First-principles data

crystal; space group; theory; remark; result
AlInN2; P3m1; DFT (PBEsol); -; "C13 96.18 GPa; C33 333.0 GPa; C44 62.36 GPa; Voigt-Reuss-Hill Poisson ratio ν_VRH 0.297; empirically predicted hardness HV 11.48 GPa; longitudinal wave velocity of the polycrystalline aggregate 6.945 km/s"
Al2Ir2FeMnTi2; #115; rVV10; -; "C13 144.6 GPa; C33 330.0 GPa; C44 119.8 GPa; largest local magnetic moment (spin contribution) 0.957 Bohr magnetons; E_MAE (easy axis > 0) -0.016 meV atom⁻¹; MAE per unit volume (positive for easy-axis anisotropy) -0.185 MJ/m³"
RhCr5; #123; DFT (PBEsol); doubtful; "C13 183.5 GPa; C33 383.9 GPa; C44 109.8 GPa; largest local magnetic moment (spin contribution) 0.995 Bohr magnetons; Voigt-Reuss-Hill Poisson ratio ν_VRH 0.287; longitudinal wave velocity of the polycrystalline aggregate 6.513 km/s"
UO3 (uranium trioxide); #191; rVV10; -; "C13 34.57 GPa; C33 505.3 GPa; C44 32.44 GPa; median photon energy hν for optical transitions 2.882 eV; Voigt-Reuss-Hill Poisson ratio ν_VRH 0.421"